First-principles data

r2SCAN meta-GGA run on Zn7Al (I4/mmm, tetragonal) finished: bare intraband plasma frequency ħω_p = 11.30 eV, unscreened plasma energy (minimum over polarisation directions) = 10.97 eV, lowest bulk plasmon energy = 12.63 eV, plasmonic FOM (−Re ε/Im ε) at 633 nm = 7.8, αs (opaque sample) = 8 %, visible light transmittance of a 10 nm film = 27 %
r2SCAN meta-GGA run on VMn3Rh4 (Pmmm, orthorhombic) finished: bare intraband plasma frequency ħω_p = 3.62 eV, unscreened plasma energy (minimum over polarisation directions) = 2.77 eV, lowest bulk plasmon energy = 9.20 eV, plasmonic FOM (−Re ε/Im ε) at 633 nm = 0.11, αs (opaque sample) = 38 %, visible light transmittance of a 10 nm film = 17 %
r2SCAN meta-GGA run on TaRhB3 (Cmcm, orthorhombic) finished: bare intraband plasma frequency ħω_p = 4.47 eV, unscreened plasma energy (minimum over polarisation directions) = 3.72 eV, lowest bulk plasmon energy = 23.02 eV, αs (opaque sample) = 42 %, visible light transmittance of a 10 nm film = 18 %, width of the energy range where the principal components of Re ε differ in sign = 0.00 eV
r2SCAN meta-GGA run on LaRhIr2Ga4 (R-3m, rhombohedral) finished: bare intraband plasma frequency ħω_p = 4.26 eV, unscreened plasma energy (minimum over polarisation directions) = 2.35 eV, lowest bulk plasmon energy = 16.48 eV, αs (opaque sample) = 44 %, visible light transmittance of a 10 nm film = 27 %, width of the energy range where the principal components of Re ε differ in sign = 0.00 eV
r²SCAN+rVV10 run on CaMnC (P4/nmm, tetragonal) finished: bare intraband plasma frequency ħω_p = 2.28 eV, unscreened plasma energy (minimum over polarisation directions) = 0.70 eV, lowest bulk plasmon energy = 11.37 eV, plasmonic FOM (−Re ε/Im ε) at 633 nm = 0.37, αs (opaque sample) = 52 %, visible light transmittance of a 10 nm film = 48 %
r2SCAN meta-GGA run on NbW2Si6 (C222) finished: bare intraband plasma frequency ħω_p = 2.96 eV, unscreened plasma energy (minimum over polarisation directions) = 2.24 eV, αs (opaque sample) = 51 %, visible light transmittance of a 10 nm film = 16 %, width of the energy range where the principal components of Re ε differ in sign = 0.22 eV, interband ε2 averaged over 800–2500 nm = 11
r2SCAN meta-GGA run on Zr5MoRh4 (P4/mmm, tetragonal) finished: bare intraband plasma frequency ħω_p = 4.55 eV, unscreened plasma energy (minimum over polarisation directions) = 3.02 eV, lowest bulk plasmon energy = 11.68 eV, plasmonic FOM (−Re ε/Im ε) at 633 nm = 0.17, αs (opaque sample) = 40 %, visible light transmittance of a 10 nm film = 27 %
r2SCAN meta-GGA run on Sr2Zn4InGe3 (P-4m2) finished: bare intraband plasma frequency ħω_p = 4.49 eV, unscreened plasma energy (minimum over polarisation directions) = 1.28 eV, lowest bulk plasmon energy = 13.00 eV, αs (opaque sample) = 44 %, visible light transmittance of a 10 nm film = 23 %, width of the energy range where the principal components of Re ε differ in sign = 0.85 eV
r2SCAN meta-GGA run on Ca2FeAgN (P4/mmm) finished: bare intraband plasma frequency ħω_p = 2.99 eV, unscreened plasma energy (minimum over polarisation directions) = 2.55 eV, lowest bulk plasmon energy = 1.21 eV, above-plasmon transparency window width = 0.00 eV, αs (opaque sample) = 52 %, visible light transmittance of a 10 nm film = 26 %
r2SCAN meta-GGA run on Ti5VC6 (C2/m, monoclinic) finished: bare intraband plasma frequency ħω_p = 4.27 eV, unscreened plasma energy (minimum over polarisation directions) = 4.13 eV, lowest bulk plasmon energy = 12.15 eV, αs (opaque sample) = 50 %, visible light transmittance of a 10 nm film = 22 %, width of the energy range where the principal components of Re ε differ in sign = 0.00 eV
r2SCAN meta-GGA run on Ba2Ag5In5 (Pmmm, orthorhombic) finished: bare intraband plasma frequency ħω_p = 4.34 eV, unscreened plasma energy (minimum over polarisation directions) = 3.46 eV, lowest bulk plasmon energy = 9.38 eV, plasmonic FOM (−Re ε/Im ε) at 633 nm = 0.54, αs (opaque sample) = 32 %, visible light transmittance of a 10 nm film = 26 %
r2SCAN meta-GGA run on La2NiZn5 (Cmcm) finished: bare intraband plasma frequency ħω_p = 3.11 eV, unscreened plasma energy (minimum over polarisation directions) = 2.53 eV, lowest bulk plasmon energy = 12.52 eV, plasmonic FOM (−Re ε/Im ε) at 633 nm = 0.48, αs (opaque sample) = 33 %, visible light transmittance of a 10 nm film = 26 %